DFT results

r²SCAN with independent particles and HSE06's gap gives CuNd₂KS₄ in Cmcm (gap: HSE06, wavelength: 589, thickness: 500) an absorption coefficient at 589 nm of 0.89 per μm, a limiting solar efficiency of a film 500 nm thick of 12.2 % and an electronic permittivity by independent particles of 5.67.